Calculated properties

monoclinic HfO$_{2}$, point defect B$_{\mathrm{i}}$, total magnetization (μB): 0 for q = +1, 1 for q = 0; HSE06 hybrid DFT (remark: one charge is never the lowest (negative U); the host also self-traps holes; such energies were too low in their lab check); vertical PL energy, valence band hole captured by the defect at q = 0 3.61 eV